Computed values

Task: estimate the r2SCAN+rVV10 result for tetragonal (P42/nmc) ZrO2:Ca with Ca at a cation-site fraction of 6.25% and compensating V_O at an O-site fraction of 3.12% (epitaxial constraint: polar phase (111), biaxial strain 0%, orientation of lowest energy for this phase, 1 SQS, Zr30Ca2O62).
Answer: mean atomic charge of Ca from Bader analysis 1.60 e, mean atomic charge of Zr from Bader analysis 2.69 e and mean atomic charge of O from Bader analysis -1.35 e